Computed values

Compound	Case	Method	Remark	Result
the reactant complex of the gas-phase ligand exchange WH2F4 + BH3 → WH3F3 + BH2F	singlet	PBE0-D3(BJ)//ωB97X-D3(BJ)	not checked against measurements	relative enthalpy ΔH at 298 K (isolated reactants taken as zero) -117.6 kJ/mol
low-cristobalite SiO2(101) (single-silanol coverage: 4.9 nm⁻²)	band of the O-H stretch of hydrogen-bonded OH bonded to Hf and Si (one mode per cell) at the reacting site after the step Ge-O-H* + HfCl4 → Ge-O-HfCl3* + HCl (earlier: GeCl4 binds at O-H and loses Cl as HCl, then H2O replaces the grafted group's Cl with OH, releasing HCl (three times)), 1.6 nm² cell	PBEsol	not checked against measurements; the product may have lower forms; rough, from few k-points	IIR per cell (in-plane, x + y) 1200 km/mol
amorphous In-Ga-Zn-O (In:Ga:Zn = 3:1:2)	In atom (bonded to 5 O; 3.25 Å from the defect) at an O vacancy holding two H (charge +2; as one H on metal and a hydroxyl; the missing O was bonded to 1 In and 2 Zn; nearest metals Zn at 1.9 Å, Zn at 2.0 Å, In at 2.1 Å, In at 3.3 Å and Ga at 3.4 Å)	r2SCAN	such values missed their lab check, which had only other elements; a learned potential made the glass	¹¹⁵In nuclear quadrupole coupling constant (C_Q) -181 MHz; η (EFG) 0.45
Ir adatom on Ni(100)	-	RPBE	-	nearest Ni neighbor distance in the transition-state geometry of the most favorable hop 2.27 Å; height above the topmost atom of the clean surface at the saddle point of the lowest-barrier hop 1.74 Å; net atomic charge from Bader analysis at the saddle of the easiest hop -0.32 e; magnitude of the adatom's Hirshfeld magnetic moment (spin only) at the easiest hop's transition state 1.63 μB